Calculated properties

compound & space group & case & functional & ionization energy [eV] \\
\hline
Ge4S2SeTe & P21/m & (010) surface, 5.9 Å film & r2SCAN & 4.82 \\
RbZnP(11-20) surface & P63/mmc, no. 194 & 10.1 Å thick film & PBEsol+U & 3.58 \\
titanium dioxide & - & thin (001)-oriented layer, thickness ≈ 7 Å, Ta substituted for the outermost Ti & PBEsol & 3.67 \\
ordered Na0.8Li0.2I(100) surface & Immm, no. 71 & 4.4 Å thick film & HSE06 & 6.57 \\